With r2SCAN+rVV10, we obtain for HfO2 in the polar orthorhombic Pca2_1 structure with La replacing 12.5% and Ce replacing 6.25% of the cations, charge-balanced by vacancies on 3.12% of the O sites (stress-free, one quasi-random Hf26La4Ce2O62 cell) (remark: the polar phase is strongly distorted) a mean Born dynamical charge of La of 4.25 e, a mean Born dynamical charge of Hf of 5.22 e, a mean Born dynamical charge of Ce of 5.26 e and a mean Born dynamical charge of O of -2.63 e.

Calculations on an O vacancy in amorphous InGaZnO4 of low density (5.53 g/cm³) (168-atom sample no. 3, Fermi level at the conduction band minimum, against ½O2) with HISS (remark: a learned potential made the glass; not checked against measurements) yield a site-minimum formation energy, charge +2 of 3.68 eV and a site-minimum formation energy, charge 0 of 2.86 eV.

With ωB97X-D3(BJ), we obtain for gaseous BCl2(NMe2) (name: dichloro(dimethylamino)borane) a net atomic charge of boron in the Hirshfeld scheme of 0.17 e, a Hirshfeld charge per Cl atom of -0.09 e and a sum of Hirshfeld atomic charges in the dimethylamido ligand of 0.01 e.

With hybrid DFT (HSE06), we obtain for interstitial Ca (Ca(i)) in α-alumina (in the lowest form on its migration path) (remark: not checked against measurements) a lowest eigenvalue of the elastic dipole tensor in charge state +2, with the Fermi level at the VBM (positive for lattice expansion) of 23.7 eV, a middle eigenvalue of the elastic dipole tensor, charge state +2, EF at the valence band maximum (positive for lattice expansion) of 29.8 eV and a most positive principal value of the elastic dipole tensor for charge state +2, Fermi level pinned at the VBM (positive for an expansive defect) of 54.8 eV.